magnesium hafnate (MgHfO₃) (space group R3̄, No. 148), (101̄1) slab, 4.4 Å film; DFT-LDA (remark: doubtful: it includes the strain energy of another functional's geometry); surface energy: 1.1 J/m2